{"formula": "Cu", "sg": "Fm-3m", "case": "Ar on Cu's site at the 1/2⟨110⟩ 60° dislocation, Burgers vector 1/2⟨110⟩, line along ⟨110⟩, glide plane (111), one defect per 7.6 Å of line", "xc": "GGA-PBEsol", "distance from Ar to its nearest atom (in the bulk) [Å]": 2.59, "Löwdin charge of Ar (in the bulk) [e]": 0.20}